We ran r²SCAN+rVV10 on I4/mcm Ir3Si (101) on a Pnma YScO3 (110) substrate and found that its minimum atom–atom distance between film and substrate is 1.72 Å and its dipole potential step across the interface is 2.33 eV.
When P6_3/mmc RhTe (10-10) on Cm ScAl3N4 (010) [wurtzite (11-20)] is calculated with r²SCAN+rVV10 with HSE06 band edges (remark: this method failed a lab check: a barrier's change between two metals on one substrate), the φBn is 2.66 eV and the φBp is 2.38 eV.
We ran r²SCAN+rVV10 with HSE06 band edges on P-6m2 MoP (10-10) on Ia-3 Ho2O3 (100) (remark: this method failed a lab check: a barrier's change between two metals on one substrate; 4f levels left out) and found that its φBn is 2.15 eV and its φBp is 3.39 eV.
When a bilayer with TeO2 on top of HfS2 is calculated with r²SCAN+rVV10 with HSE06 band edges (remark: this method failed a lab check: barrier for holes), the valence band offset ΔEv (positive if lower in the top layer) is -0.251 eV.
When a Pd (001)/NbN (110) (rock salt type) stack is calculated with r²SCAN+rVV10, the ideal work of separation (W_sep) is 3.36 J m⁻², the interfacial work of adhesion (bounded above by 2γ of the metal) is 3.36 J m⁻², the Young's contact angle is 53.1 degrees and the interfacial spacing d is 1.98 Å.
We ran r²SCAN+rVV10 on Pm-3m SmRh (100) on a C2/m Zn2V2O7 (111) substrate (remark: this method failed a lab check: work of separation) and found that its separation work is 3.19 J m⁻².
We ran r²SCAN+rVV10 with HSE06 band edges on P6_3mc CdSe (0001)A on top of Fm-3m PbSe (111) and found that its valence band offset ΔEv (positive if lower in the substrate) is -1.13 eV and its conduction band offset ΔEc (positive if lower in the substrate) is 0.0208 eV.
We ran r²SCAN+rVV10 on Pnma Ni2Si (001) on a P6_3/mmc LiNbO2 (0001) substrate (remark: this method failed a lab check: work of separation) and found that its separation work is 1.27 J m⁻².
We ran r²SCAN with HSE06 band edges on Cd on ZnSe(110) (remark: this method failed a lab check: a barrier's change between two contacts on one III–V crystal; this method failed a lab check: a barrier's change between two nitrides or other such compounds on Si or Ge) and found that its φBn is 1.01 eV and its φBp is 1.28 eV.
When Fm-3m Al (100) on a Pnma CaZrO3 (010) substrate is calculated with r²SCAN+rVV10, the minimum atom–atom distance between film and substrate is 1.85 Å and the dipole potential step across the interface is 1.59 eV.
We ran r²SCAN+rVV10 on Fm-3m MgSe (100) on a P4_2/mnm SnO2 (100) substrate and found that its separation work is 0.597 J m⁻², its minimum atom–atom distance between film and substrate is 2.00 Å and its dipole potential step across the interface is -0.874 eV.
We ran r²SCAN+rVV10 with HSE06 band edges on P-6m2 InSe (0001) on top of I4/mmm La2O2Te (101) and found that its valence band offset ΔEv (positive if lower in the substrate) is -1.42 eV and its conduction band offset ΔEc (positive if lower in the substrate) is -2.94 eV.